First-principles data

At the DFT (PBE) level, FeCoPtNi (Pmmm) (-1% uniaxial strain along [010]) shows a DOS within ~0.2 eV of E_F of 0.673 states/eV per atom, a spin polarisation near the Fermi level of -39.49 % and a largest local spin magnetic moment μ_spin of 2.883 Bohr magnetons.
At the DFT (PBEsol) level, MnNi3Al2 (P4/mmm) (uniaxial strain ∥ [100]: -2.25%) shows a DOS within ~0.2 eV of E_F of 0.542 states/eV per atom, a spin polarisation near the Fermi level of -18.58 %, a largest local spin magnetic moment μ_spin of 3.397 Bohr magnetons, a strain energy per atom of 1.628 meV/atom and a uniaxial tensile stress (negative in compression) of -2.075 GPa.
At the r2SCAN meta-GGA level, TaC (P-6m2) (on the lattice of MoC) shows a DOS within ~0.2 eV of E_F of 0.664 states/eV per atom and a Fermi velocity averaged over the Fermi surface of 4.406 10⁵ m/s.
According to DFT (PBE), AgAuCu2Sn4 (P3m1) has a DOS within ~0.2 eV of E_F of 0.374 states/eV per atom.
At the DFT (PBEsol) level, Ni2InSb (Pmn21) shows a DOS within ~0.2 eV of E_F of 0.388 states/eV per atom.
At the DFT-LDA level, TaTiO4 (Cmmm) shows a DOS within ~0.2 eV of E_F of 0.618 states/eV per atom and a largest local spin magnetic moment μ_spin of 0.000 Bohr magnetons.
According to DFT (PBEsol), PtFeNi6 (Fm-3m) has a DOS within ~0.2 eV of E_F of 1.147 states/eV per atom, a spin polarisation near the Fermi level of -68.24 % and a largest local spin magnetic moment μ_spin of 2.966 Bohr magnetons.
According to r2SCAN meta-GGA, PdCo7 (Fmmm) has a DOS within ~0.2 eV of E_F of 0.850 states/eV per atom, a spin polarisation near the Fermi level of -71.63 % and a largest local spin magnetic moment μ_spin of 1.942 Bohr magnetons.
At the DFT (PBEsol) level, Ag6InSn (P4/mmm) (-3% biaxial strain parallel to (001)) shows a DOS within ~0.2 eV of E_F of 0.288 states/eV per atom and a mean in-plane stress (negative in compression) of -3.498 GPa.
According to r2SCAN meta-GGA, Ga2Pb (P-3m1) has a DOS within ~0.2 eV of E_F of 0.397 states/eV per atom and a Fermi velocity averaged over the Fermi surface of 12.83 10⁵ m/s.
According to DFT (PBEsol), B2 NdCd ((110) in-plane biaxial strain of +2%, no out-of-plane cell relaxation) has a DOS within ~0.2 eV of E_F of 4.177 states/eV per atom, a Fermi velocity averaged over the Fermi surface of 0.930 10⁵ m/s, a spin polarisation near the Fermi level of 85.84 %, a largest local spin magnetic moment μ_spin of 3.263 Bohr magnetons, a strain energy per atom of 6.250 meV/atom and a mean in-plane stress (negative in compression) of 1.892 GPa.
According to DFT (PBE), Ni6SiGe2 (P-6) (in the Pd6SiGe2 lattice) (remark: doubtful) has a DOS within ~0.2 eV of E_F of 0.432 states/eV per atom.
At the r2SCAN+rVV10 level, YGa3N4 (Cmmm) (remark: doubtful) shows a DOS within ~0.2 eV of E_F of 0.023 states/eV per atom.
At the DFT (PBEsol) level, TaRuCoAl (P4mm) (at 6 GPa) shows a DOS within ~0.2 eV of E_F of 0.569 states/eV per atom and a Fermi velocity averaged over the Fermi surface of 3.374 10⁵ m/s.
According to DFT (PBEsol), Si3CGe2 (P3m1) (+3% biaxial strain in the (0001) plane) has a DOS within ~0.2 eV of E_F of 0.106 states/eV per atom.
At the DFT-LDA level, V2N (divanadium nitride) (P-3m1) shows a DOS within ~0.2 eV of E_F of 0.529 states/eV per atom and a Fermi velocity averaged over the Fermi surface of 4.197 10⁵ m/s.